Heusler Co2HfSn (No. 225) / r²SCAN / Co root mean square displacement (1D RMSD) at 0 K: 0.040 Å / Hf root mean square displacement (1D RMSD) at 0 K: 0.028 Å / Sn root mean square displacement (1D RMSD) at 0 K: 0.032 Å
Ge2ON2 (No. 44) / r²SCAN / mean on-site force constant Φii of Ge: 510 N/m / mean on-site force constant Φii of O: 292 N/m / mean on-site force constant Φii of N: 379 N/m
Ba2Ca2BiSbO (No. 107) / r2SCAN and r2SCAN+rVV10 / ε∞: 8.45 / ε0 − ε∞: 12.1 / RI: 2.91 / double refraction: 0.315 / normal-incidence reflectivity from ε∞: 0.238 / electronic polarisability: 36.3 Å³ per formula unit
V4O5(AsO4)2 (No. 1) / r2SCAN and HSE06 (remark: signs depend on the cell's orientation) / piezoelectric strain coefficient d21: 2.0 pC/N / piezoelectric strain coefficient d22: -1.8 pC/N / piezoelectric strain coefficient d23: -1.0 pC/N / piezoelectric strain coefficient d24: 2.4 pC/N / piezoelectric strain coefficient d25: -3.8 pC/N / piezoelectric strain coefficient d26: -0.1 pC/N